a-InGaZnO (In:Ga:Zn = 2:1:2), O atom (bonded to 1 In, 1 Ga and 1 Zn; 3.20 Å from the defect) at an O vacancy (charge 0; the missing O was bonded to 2 In, 1 Ga and 1 Zn; nearest metals Zn at 1.5 Å, In at 1.9 Å, Ga at 2.5 Å, In at 2.6 Å and Zn at 3.1 Å) | HSE06 on r2SCAN geometries (remark: such values missed their lab check; a learned potential made the glass; the sign means little, as η is near 1) | C_Q(¹⁷O): 4.07 MHz
non-crystalline InGaZnO4 formed by cooling at 3 kelvin per picosecond, O atom (bonded to 1 In and 2 Ga; 2.60 Å from the defect) at interstitial H (charge -1; as H on metal; nearest metals In at 1.8 Å, Ga at 2.1 Å, Ga at 2.6 Å, Ga at 2.8 Å and Ga at 2.8 Å) | LAK on r2SCAN geometries (remark: such values missed their lab check; a learned potential made the glass; usually not the lowest form at this charge; includes a lasting rearrangement of the glass) | C_Q(¹⁷O): -3.73 MHz
amorphous Ga2O3, O atom (bonded to 3 Ga; 2.97 Å from the defect) at interstitial H (charge -1; as a hydroxyl; nearest metals Ga at 2.3 Å, Ga at 2.5 Å, Ga at 2.6 Å, Ga at 2.9 Å and Ga at 3.2 Å) | LAK on r2SCAN geometries (remark: such values missed their lab check; a learned potential made the glass; metals trap two of the electrons, and in HSE06 such forms are almost never as stable as charge +1; includes a lasting rearrangement of the glass; the sign means little, as η is near 1) | C_Q(¹⁷O): -4.76 MHz
amorphous In-Ga-Zn oxide (In:Ga:Zn = 3:1:2), O atom (bonded to 3 In and 1 Zn; 3.91 Å from the defect) at interstitial H (charge -1; as a hydroxyl; nearest metals Ga at 2.3 Å, In at 2.7 Å, In at 2.7 Å, Zn at 3.1 Å and In at 3.2 Å) | HSE06 on r2SCAN geometries (remark: such values missed their lab check; a learned potential made the glass; metals trap two of the electrons, and in HSE06 such forms are almost never as stable as charge +1; includes a lasting rearrangement of the glass) | C_Q(¹⁷O): -1.85 MHz
a-InGaZnO (In:Ga:Zn = 1:1:2), O atom (bonded to 1 Ga and 2 Zn; 3.71 Å from the defect) at interstitial H (charge +1; as a hydroxyl; nearest metals Ga at 2.4 Å, Zn at 2.5 Å, Zn at 2.6 Å, Zn at 2.8 Å and Ga at 2.9 Å) | HSE06 on r2SCAN geometries (remark: such values missed their lab check; a learned potential made the glass) | C_Q(¹⁷O): 4.35 MHz
a-InGaZnO (In:Ga:Zn = 2:1:1), O atom (bonded to 2 In and 1 Ga; 2.74 Å from the defect) at an O vacancy holding one H (charge -1; as H on metal; the missing O was bonded to 1 Ga and 2 Zn; nearest metals Zn at 1.6 Å, Ga at 1.6 Å, Zn at 2.2 Å, Zn at 2.6 Å and In at 3.3 Å) | HSE06 on r2SCAN geometries (remark: such values missed their lab check; a learned potential made the glass; the structure isn't a minimum in HSE06; it may ionize in a larger cell; metals trap two of the electrons, and in HSE06 such forms are almost never as stable as charge +1) | C_Q(¹⁷O): 6.48 MHz
amorphous InGaO_x (In/Ga = 1/5), O atom (bonded to 2 In and 1 Ga; 3.40 Å from the defect) at an O vacancy holding two H (charge 0; as two H on metals; the missing O was bonded to 1 In and 3 Ga; nearest metals Ga at 2.1 Å, Ga at 2.1 Å, In at 2.3 Å, Ga at 2.8 Å and In at 3.5 Å) | LAK on r2SCAN geometries (remark: such values missed their lab check; a learned potential made the glass) | C_Q(¹⁷O): 5.15 MHz
amorphous InZnO_x (In/Zn = 2/1), O atom (bonded to 4 In; 3.38 Å from the defect) at interstitial H (charge +1; as a hydroxyl; nearest metals In at 2.4 Å, In at 2.7 Å, In at 2.8 Å, In at 2.9 Å and In at 3.3 Å) | HSE06 on r2SCAN geometries (remark: such values missed their lab check; a learned potential made the glass; the sign means little, as η is near 1) | C_Q(¹⁷O): -3.10 MHz
amorphous In-Ga-Zn oxide (In:Ga:Zn = 5:1:6), O atom (bonded to 3 In and 1 Ga; to 2 In and 1 Ga without the defect; 3.19 Å from the defect) at an O vacancy (charge +2; the missing O was bonded to 1 In, 1 Ga and 1 Zn; nearest metals Zn at 2.4 Å, Ga at 2.7 Å, In at 2.8 Å, Zn at 3.2 Å and Zn at 3.3 Å) | r2SCAN (remark: such values missed their lab check; a learned potential made the glass) | C_Q(¹⁷O): 4.38 MHz | quadrupolar asymmetry: 0.56
a-InGaZnO (In:Ga:Zn = 4:2:3), O atom (bonded to 2 In and 2 Zn; 3.31 Å from the defect) at interstitial H (charge -1; as a hydroxyl; nearest metals Zn at 2.4 Å, In at 2.6 Å, In at 2.6 Å, In at 3.0 Å and In at 3.0 Å) | LAK on r2SCAN geometries (remark: such values missed their lab check; a learned potential made the glass; it may ionize in a larger cell; metals trap two of the electrons, and in HSE06 such forms are almost never as stable as charge +1; includes a lasting rearrangement of the glass) | C_Q(¹⁷O): -2.37 MHz
amorphous In-Zn oxide (In:Zn = 1:1), O atom (of a hydroxyl; neighbours Zn at 2.11 Å (which has 5 O), In at 2.19 Å (6 O), In at 2.40 Å (6 O); H at 0.972 Å; 0.97 Å from the defect) at interstitial H (charge -1; as a hydroxyl; nearest metals Zn at 2.2 Å, Zn at 2.4 Å, In at 2.6 Å, In at 2.6 Å and In at 2.7 Å) | LAK on r2SCAN geometries (remark: such values missed their lab check; a learned potential made the glass; metals trap two of the electrons, and in HSE06 such forms are almost never as stable as charge +1; includes a lasting rearrangement of the glass) | C_Q(¹⁷O): -6.07 MHz | quadrupolar asymmetry: 0.30
a-InGaZnO (In:Ga:Zn = 5:1:3), O atom (neighbours Ga at 1.94 Å (which has 5 O), In at 2.07 Å (5 O), In at 2.09 Å (5 O); 2.44 Å from the defect) at interstitial H (charge -1; as H on metal; nearest metals In at 1.8 Å, In at 2.3 Å, In at 2.4 Å, Zn at 2.7 Å and In at 3.4 Å) | LAK on r2SCAN geometries (remark: such values missed their lab check; a learned potential made the glass; usually not the lowest form at this charge; includes a lasting rearrangement of the glass) | C_Q(¹⁷O): 4.14 MHz | quadrupolar asymmetry: 0.07
amorphous InZnO_x (In/Zn = 1/3), O atom (bonded to 1 In and 3 Zn at 1.94 to 2.18 Å), pristine, quenched model 1 | r2SCAN with semicore states (remark: such values missed their lab check; a learned potential made the glass) | C_Q(¹⁷O): 3.30 MHz
a-InGaZnO (In:Ga:Zn = 10:1:1), O atom (bonded to 3 In and 1 Zn; 3.87 Å from the defect) at interstitial H (charge -1; as H on metal; nearest metals In at 1.8 Å, In at 2.1 Å, Ga at 2.9 Å, In at 3.6 Å and In at 3.7 Å) | r2SCAN (remark: such values missed their lab check; a learned potential made the glass; usually not the lowest form at this charge) | C_Q(¹⁷O): 1.94 MHz | quadrupolar asymmetry: 0.85
amorphous InGaO_x (In/Ga = 3/1), O atom (bonded to 3 In and 1 Ga at 2.06 to 2.22 Å), pristine, quenched model 2 | r2SCAN (remark: such values missed their lab check; a learned potential made the glass) | C_Q(¹⁷O): -2.78 MHz | quadrupolar asymmetry: 0.66
amorphous InGaO_x (In/Ga = 1/2), O atom (bonded to 2 In and 1 Ga; 3.27 Å from the defect) at an O vacancy (charge 0; the missing O was bonded to 1 In and 2 Ga; nearest metals Ga at 1.6 Å, Ga at 1.8 Å, In at 2.2 Å, Ga at 3.2 Å and Ga at 3.5 Å) | LAK on r2SCAN geometries (remark: such values missed their lab check; a learned potential made the glass) | C_Q(¹⁷O): 3.85 MHz
a-InGaZnO (In:Ga:Zn = 1:1:4), O atom (bonded to 1 In, 1 Ga and 2 Zn; 2.62 Å from the defect) at interstitial H (charge -1; as H on metal; nearest metals Zn at 1.6 Å, Zn at 1.7 Å, Zn at 2.9 Å, Ga at 3.2 Å and In at 3.5 Å) | r2SCAN (remark: such values missed their lab check; a learned potential made the glass; usually not the lowest form at this charge; includes a lasting rearrangement of the glass; the sign means little, as η is near 1) | C_Q(¹⁷O): -2.60 MHz | quadrupolar asymmetry: 0.91
a-InGaZnO (In:Ga:Zn = 3:2:1), O atom (bonded to 3 In and 1 Zn; 2.67 Å from the defect) at an O vacancy holding one H (charge +1; as H on metal; the missing O was bonded to 3 In and 1 Ga; nearest metals In at 1.9 Å, In at 2.2 Å, In at 2.6 Å, Ga at 2.7 Å and In at 3.8 Å) | r2SCAN (remark: such values missed their lab check; a learned potential made the glass) | C_Q(¹⁷O): 3.22 MHz | quadrupolar asymmetry: 0.14
amorphous InZnO_x (In/Zn = 1/5), O atom (bonded to 3 In and 1 Zn; 2.89 Å from the defect) at an O vacancy holding two H (charge +2; as one H on metal and a hydroxyl; the missing O was bonded to 1 In and 3 Zn; nearest metals Zn at 1.9 Å, Zn at 2.2 Å, In at 2.3 Å, Zn at 2.8 Å and Zn at 3.1 Å) | LAK on r2SCAN geometries (remark: such values missed their lab check; a learned potential made the glass) | C_Q(¹⁷O): 2.87 MHz
amorphous In-Zn oxide (In:Zn = 1:2), O atom (bonded to 3 In and 1 Zn; 2.56 Å from the defect) at interstitial H (charge -1; as H on metal; nearest metals Zn at 1.6 Å, In at 2.3 Å, In at 2.5 Å, Zn at 2.8 Å and In at 3.1 Å) | HSE06 on r2SCAN geometries (remark: such values missed their lab check; a learned potential made the glass; the structure isn't a minimum in HSE06; usually not the lowest form at this charge; includes a lasting rearrangement of the glass) | C_Q(¹⁷O): 3.77 MHz
amorphous InGaO_x (In/Ga = 1/1), O atom (bonded to 1 In and 3 Ga at 1.88 to 2.34 Å), pristine, quenched model 3 | HSE06 on r2SCAN geometries (remark: such values missed their lab check; a learned potential made the glass; the sign means little, as η is near 1) | C_Q(¹⁷O): -3.30 MHz
a-InGaZnO (In:Ga:Zn = 2:1:3), O atom (bonded to 1 In, 1 Ga and 2 Zn; 3.54 Å from the defect) at interstitial H (charge +1; as a hydroxyl; nearest metals Zn at 2.4 Å, Zn at 2.4 Å, In at 2.7 Å, In at 2.8 Å and In at 2.8 Å) | LAK on r2SCAN geometries (remark: such values missed their lab check; a learned potential made the glass) | C_Q(¹⁷O): -2.67 MHz
amorphous In-Ga oxide (In:Ga = 2:1), O atom (bonded to 3 In; 2.26 Å from the defect) at an O vacancy (charge +2; the missing O was bonded to 3 In and 1 Ga; nearest metals Ga at 2.1 Å, In at 2.2 Å, In at 2.6 Å, In at 2.6 Å and Ga at 3.3 Å) | r2SCAN (remark: such values missed their lab check; a learned potential made the glass) | C_Q(¹⁷O): 5.91 MHz | quadrupolar asymmetry: 0.68
amorphous In-Ga-Zn oxide (In:Ga:Zn = 4:1:1), O atom (bonded to 3 In and 1 Ga; 2.51 Å from the defect) at interstitial H (charge -1; as H on metal; nearest metals In at 1.8 Å, In at 2.1 Å, Zn at 2.2 Å, Zn at 2.8 Å and Ga at 3.0 Å) | LAK on r2SCAN geometries (remark: such values missed their lab check; a learned potential made the glass; the structure isn't a minimum in HSE06; usually not the lowest form at this charge) | C_Q(¹⁷O): 2.39 MHz
amorphous In-Ga-Zn oxide (In:Ga:Zn = 1:2:1), O atom (bonded to 2 In and 1 Ga at 1.81 to 2.11 Å) (the higher in coupling of 2 such), defect-free, quenched sample 2 | LAK on r2SCAN geometries (remark: such values missed their lab check; a learned potential made the glass) | C_Q(¹⁷O): 5.19 MHz
a-InGaZnO (In:Ga:Zn = 1:3:6), O atom (bonded to 1 Ga and 3 Zn; 3.90 Å from the defect) at an O vacancy (charge +2; the missing O was bonded to 1 Ga and 3 Zn; nearest metals Zn at 2.0 Å, Zn at 2.5 Å, Zn at 2.7 Å, Ga at 2.8 Å and Ga at 3.1 Å) | HSE06 on r2SCAN geometries (remark: such values missed their lab check; a learned potential made the glass; includes a lasting rearrangement of the glass) | C_Q(¹⁷O): -3.90 MHz